Calculated properties

| compound | symmetry | functional | remark | energy of mixing from Sb2S3 and As2S3 in the Pnma structure [meV/atom] |
|---|---|---|---|---|
| SbAsS3 | Pmn21, No. 31 | LDA | doubtful: it includes the strain energy of another functional's geometry | 21.38 |